Calculated properties

Formula; System; Method; Piezoelectric charge coefficient (d33) [pm/V]; Piezoelectric charge coefficient (d31) [pm/V]; Piezoelectric charge coefficient (d15) [pm/V]; Effective thin-film piezoelectric constant d33,f, clamped in plane, along c [pm/V]
charge-compensated wurtzite Al0.83Sc0.17N with 4.17% of the cation sites and 4.17% of the N sites vacant; σ = 0, monodomain, single SQS configuration, Al38Sc8N46; PBEsol; 20.2; -7.1; -3.0; 12.12